the reaction Ir(cyclo[C(CH2CH2)CHCHCHCH])* → Ir* + cyclo[C(CH2CH2)CHCHCHCH]* on Ir(100) by r²SCAN+rVV10//rev-vdW-DF2 (remark: the same calculation in rev-vdW-DF2 missed its lab check; an adsorbate's ring lies on the surface, and has nearly left its metal; the surface itself rearranges; the barrier may be far too high, as the path may not begin at the reactant's lowest pose; only an estimate, as no saddle converged) → forward activation barrier from the adsorbed reactant 0.69 eV
bond scission in adsorbed SiF4 yielding SiF3* + F* on the Si/Ti-terminated (131) plane of the C54 polymorph of TiSi2 (Miller indices for a < b < c) by optB88-vdW//rev-vdW-DF2 (remark: the same calculation in rev-vdW-DF2 missed its lab check; DFT didn't follow the whole path) → forward activation barrier from the adsorbed reactant 0.20 eV, ETS − E(gas-phase reactant) -0.39 eV
elementary step Ni(CH2CHCH2)2* → Ni(CH2CHCH2)* + CH2CHCH2* on NiSi(111) (Ni/Si termination) precovered with 1.7 CH2CHCH2 per nm², 1.16 nm² cell by r²SCAN+rVV10//rev-vdW-DF2 (remark: the same calculation in rev-vdW-DF2 missed its lab check on clean surfaces' barriers; the layer rearranges into a higher form than its reference, and a lower one may exist) → forward activation barrier from the adsorbed reactant 0.21 eV, ETS − E(gas-phase reactant) -2.17 eV
the reaction CH3CH2I* → CH2CH2I* + H* on Rh(111) precovered with 2.5 Me-amd per nm², 1.57 nm² cell, Me-amd: N,N'-dimethylacetamidinate by RPBE//rev-vdW-DF2 (remark: a reactant or product has no intact minimum; the reactant is unbound in this method, so this means little) → forward activation barrier from the adsorbed reactant 1.04 eV
elementary step CH3CH(CH3)CH3* → CH3C(CH3)CH3* + H* at the Al/Ru-terminated (110) surface of RuAl by optB88-vdW//rev-vdW-DF2 (remark: the same calculation in rev-vdW-DF2 missed its lab check) → forward activation barrier from the adsorbed reactant 0.98 eV, ETS − E(gas-phase reactant) 0.33 eV
(CH3)3CNH2* → CH3C(CH2)(CH3)NH2* + H* on Mo(110) precovered with 10.7 CO/nm², 1.12 nm² cell by r²SCAN+rVV10//rev-vdW-DF2 (remark: the same calculation in rev-vdW-DF2 missed its lab check on clean surfaces' barriers) → forward activation barrier from the adsorbed reactant 0.27 eV
Al(Me-amd)I2 dissociation on Al-terminated Ni2Al3(10-11) (Al(Me-amd)I2* → AlI2* + Me-amd*), Me-amd: N,N'-dimethylacetamidinate by RPBE//rev-vdW-DF2 (remark: an adsorbate has partly split; only an estimate, as no saddle converged) → forward activation barrier from the adsorbed reactant 1.24 eV
H atom transfer from adsorbed CH3OH to the Al-terminated NiAl(100) surface, leaving CH2OH* by optB88-vdW//rev-vdW-DF2 (remark: the same calculation in rev-vdW-DF2 missed its lab check) → forward activation barrier from the adsorbed reactant 1.26 eV, ETS − E(gas-phase reactant) 0.20 eV
reaction Co(tmeda)Cl2* → Co(tmeda)Cl* + Cl* on Si-terminated CoSi2(111) precovered with 6.1 Co per nm², 1.49 nm² cell, tmeda: tetramethylethylenediamine by RPBE//rev-vdW-DF2 (remark: an adsorbed state may be short-lived; the saddle has no imaginary mode on a rigid slab) → forward activation barrier from the adsorbed reactant 0.01 eV
the reaction SiCl4* → SiCl3* + Cl* on Si-terminated Mo3Si(110) precovered with 8.9 C per nm², 1.35 nm² cell by optB88-vdW//rev-vdW-DF2 (remark: the same calculation in rev-vdW-DF2 missed its lab check on clean surfaces' barriers; the surface itself rearranges; may include a further rebuilding of the surface; a lower path may have been missed) → forward activation barrier from the adsorbed reactant 0.51 eV, ETS − E(gas-phase reactant) -0.06 eV
decomposition of surface-bound SiFI3 to surface-bound SiFI2 and I on Si-terminated ZrSi2(021) (c < a < b) by RPBE//rev-vdW-DF2 (remark: the saddle is mainly another motion than the bond's breaking; the reactant is unbound in this method, so this means little) → forward activation barrier from the adsorbed reactant 0.14 eV
the reaction SiH2Cl2* → SiHCl2* + H* on Si-terminated NbSi2(10-12) precovered with 7.8 CH3O per nm², 1.53 nm² cell by optB88-vdW//rev-vdW-DF2 (remark: the same calculation in rev-vdW-DF2 missed its lab check on clean surfaces' barriers; the surface itself rearranges; an adsorbed state may be short-lived; it may split as it lands; the saddle has no imaginary mode on a rigid slab; the layer rearranges into a higher form than its reference, and a lower one may exist) → forward activation barrier from the adsorbed reactant 1.57 eV
the reaction SiFN(CH3)2* → SiN(CH3)2* + F* on Mo/Si-terminated tetragonal MoSi2(110) by RPBE//rev-vdW-DF2 → forward activation barrier from the adsorbed reactant 0.94 eV
H atom transfer from adsorbed HCHO to the Si-terminated Mo5Si3(110) surface, leaving HCO* by r²SCAN+rVV10//rev-vdW-DF2 (remark: the same calculation in rev-vdW-DF2 missed its lab check) → forward activation barrier from the adsorbed reactant 0.93 eV, ETS − E(gas-phase reactant) -1.19 eV
CCO* dissociating to C2* + O* on Al/Cu-terminated η2-CuAl(001) (b < c < a) by RPBE//rev-vdW-DF2 (remark: the surface itself rearranges) → forward activation barrier from the adsorbed reactant 1.17 eV
Ru(CH2CHCHCH2)(CO)3* → Ru(CH2CHCHCH)(CO)3* + H* on Ru(0001) precovered with 10.1 H/nm², 1.59 nm² cell by rev-vdW-DF2 (remark: this method missed its lab check on clean surfaces' barriers; a ligand is bound by another atom than usual; the search may have missed a lower arrangement of the layer) → forward activation barrier from the adsorbed reactant 0.60 eV